Calculated properties

crystal, system, method, remark, result
Si(001)-(2×1):Cl with rebonded SB steps, "reaction GeH4(g) + Cl* → GeH3* + HCl(g) (exchange with a surface group; the two bonds swap partners) at a surface Si atom that is rebonded to a step, 4.73 nm² slab cell", transition-state theory on ωB97M-V//r²SCAN+rVV10, not checked against measurements, "log10 of the rate in s⁻¹ per unoccupied site for gas-phase reactant at 1 Torr crossing the barrier at 400 °C -8.9; log10 of the rate in s⁻¹ per unoccupied site for gas-phase reactant at 1 Torr crossing the barrier at 600 °C -6.0; log10 of the rate in s⁻¹ per unoccupied site for gas-phase reactant at 1 Torr crossing the barrier at 800 °C -4.1; log10 of the rate in s⁻¹ per unoccupied site for gas-phase reactant at 1 Torr crossing the barrier at 1000 °C -2.8; log₁₀ of the first-order rate constant for reaction from the adsorbed state, in s⁻¹, at 400 °C -1.5; log₁₀ of the first-order rate constant for reaction from the adsorbed state, in s⁻¹, at 600 °C 1.7"
α-cristobalite SiO2(101) surface with a single-silanol density of 4.9 nm⁻², "reaction O-H* + BCl3 → O-BCl2* + HCl (first ligand exchange), 1.63 nm² slab cell", transition-state theory on RPBE//r²SCAN+rVV10, r2SCAN+rVV10 missed its lab check on barriers; a lower path may exist; other bonds change too, log10 of the rate in s⁻¹ per unoccupied site for gas-phase reactant at 1 Torr crossing the barrier at 100 °C -10.0; log10 of the rate in s⁻¹ per unoccupied site for gas-phase reactant at 1 Torr crossing the barrier at 200 °C -7.9; log10 of the rate in s⁻¹ per unoccupied site for gas-phase reactant at 1 Torr crossing the barrier at 300 °C -6.4; log10 of the rate in s⁻¹ per unoccupied site for gas-phase reactant at 1 Torr crossing the barrier at 400 °C -5.4
H-covered Ge(111), "reaction Si2H6(g) + H* → SiH3* + SiH4(g) (exchange with a surface group; the molecule's Si atom gives one of its own H atoms to the leaving group, and takes the surface's) at a surface Ge atom, 1.25 nm² cell", transition-state theory on rev-vdW-DF2//r²SCAN+rVV10, not checked against measurements; a higher saddle may lie on the way, "log10 of the rate in s⁻¹ per unoccupied site for gas-phase reactant at 1 Torr crossing the barrier at 300 °C -10.1; log10 of the rate in s⁻¹ per unoccupied site for gas-phase reactant at 1 Torr crossing the barrier at 400 °C -8.2; log10 of the rate in s⁻¹ per unoccupied site for gas-phase reactant at 1 Torr crossing the barrier at 500 °C -6.7; log₁₀ of the first-order rate constant for reaction from the adsorbed state, in s⁻¹, at 300 °C -1.9; log₁₀ of the first-order rate constant for reaction from the adsorbed state, in s⁻¹, at 400 °C 0.2"
"H-covered Si0.5Ge0.5(001)-2×1, strained to the lattice of Si (−2.0%)", "reaction SiCl2(g) + H* → SiHCl2* (insertion in a surface bond) at a surface Si atom, 2.36 nm² cell", transition-state theory on r²SCAN+rVV10, not checked against measurements; one random arrangement of the alloy, "log10 of the rate in s⁻¹ per unoccupied site for gas-phase reactant at 1 Torr crossing the barrier at 400 °C 1.3; log10 of the rate in s⁻¹ per unoccupied site for gas-phase reactant at 1 Torr crossing the barrier at 600 °C 1.3; log10 of the rate in s⁻¹ per unoccupied site for gas-phase reactant at 1 Torr crossing the barrier at 800 °C 1.4; log10 of the rate in s⁻¹ per unoccupied site for gas-phase reactant at 1 Torr crossing the barrier at 1000 °C 1.5; log₁₀ of the first-order rate constant for reaction from the adsorbed state, in s⁻¹, at 400 °C 7.9; log₁₀ of the first-order rate constant for reaction from the adsorbed state, in s⁻¹, at 600 °C 8.9"